With r2SCAN with semicore states, we obtain for an O atom (bonded to 1 In and 2 Ga at 1.86 to 2.11 Å) in a-InGaZnO4 model prepared by cooling at 3 K/ps (pristine structure from quench run 7) (remark: such values missed their lab check; a learned potential made the glass) a quadrupole coupling C_Q of ¹⁷O of 5.82 MHz.